- Ir3 Ti4 (space group P6_3/m): HSE12s N(E) within ~0.4 eV of EF 0.464 states/eV per atom
- YIrZn (space group Cmcm), Pd substituting for Ir, 1 in 12: r2SCAN+rVV10 N(E) within ~0.4 eV of EF 0.455 states/eV per atom
- Al3 Au1 Hf3 Ni1 Pd1 (space group P3), neutral H(i), 27-atom host supercell: rMS-RPBEl N(E) within ~0.4 eV of EF 0.477 states/eV per atom
- Mo1 Se4 Sn1 (space group Cm), neutral V(Mo), 36-atom host supercell: r2SCAN+rVV10 N(E) within ~0.4 eV of EF 0.326 states/eV per atom
- Hf1 Mo1 Ni6 (space group P-6m2), Mn(Ni) (site 1 of 2), site fraction 1/18: r²SCAN N(E) within ~0.4 eV of EF 0.740 states/eV per atom
- delta-AuSn (space group P6_3/mmc), Pd(Au), site fraction 1/16: r²SCAN N(E) within ~0.4 eV of EF 0.325 states/eV per atom
- Ba3 Ca1 O9 Ru2 (space group P-3m1), Fe(Ru), 25% Fe doping: OFR2 (remark: doubtful: a missing or small moment may come from starting with too little spin, or none) N(E) within ~0.4 eV of EF 0.584 states/eV per atom, spin polarisation in the vicinity of the Fermi level -3.81 %, net spin magnetic moment per cell 3.103 Bohr magnetons, max. atomic spin moment ms 2.029 Bohr magnetons
- Cu1 Ga1 Mn1 Se3 (space group P1): N12 N(E) within ~0.4 eV of EF 0.263 states/eV per atom, spin polarisation in the vicinity of the Fermi level -60.81 %, max. atomic spin moment ms 4.095 Bohr magnetons
- Au1 Mn1 Se4 (space group P2/m), Br(Se) (next to 2 Au and 1 Mn), 25% Br doping: MS0 N(E) within ~0.4 eV of EF 0.320 states/eV per atom, spin polarisation in the vicinity of the Fermi level 0.93 %, net spin magnetic moment per cell 1.832 Bohr magnetons, max. atomic spin moment ms 1.956 Bohr magnetons
- 6R-TaSe2 (space group R3m), Hf substituting for Ta (site 2 of 2), 12.5% Hf: TASK (remark: doubtful: the cells may differ in a second way, such as a distortion that only some of them made, so their differences needn't come from the stated change) N(E) within ~0.4 eV of EF 0.417 states/eV per atom
- Al1 Hf1 Pd6 (space group P4/mmm), Ni(Pd) (next to 4 Hf and 8 Pd), site fraction 1/24: HSE06 N(E) within ~0.4 eV of EF 0.258 states/eV per atom
- Al3 Hf2 Ir1 (space group P6_3/mmc), neutral Al(Ir), 36-atom host supercell: PBEsol N(E) within ~0.4 eV of EF 0.747 states/eV per atom
- Cd2 Gd3 Pd3 Sn1 (space group Amm2): HSE06 N(E) within ~0.4 eV of EF 0.498 states/eV per atom, spin polarisation in the vicinity of the Fermi level 11.57 %, max. atomic spin moment ms 7.225 Bohr magnetons, E_mix (ref. GdPdSn and GdPdCd, both P-62m) 8.005 meV/atom
- ordered In0.5Ga0.5As (space group P4/mmm): LDA N(E) within ~0.4 eV of EF 0.494 states/eV per atom, E_mix (ref. InAs and GaAs, both Fm-3m) 39.92 meV/atom, Hill shear modulus 32.22 GPa, Young's modulus E in the Hill approximation 84.86 GPa, Voigt-Reuss-Hill Poisson ratio ν_VRH 0.317, longitudinal acoustic velocity (polycrystalline average) 4.226 km s⁻¹
- A15 Mo3Sn (space group Pm-3n), Na(Sn), site fraction 1/8: HSE06 N(E) within ~0.4 eV of EF 0.448 states/eV per atom
- Al4 In3 Mg1 Sr2 (space group P-4m2), Ga(Al) (site 1 of 3), site fraction 1/16: rVV10 N(E) within ~0.4 eV of EF 0.293 states/eV per atom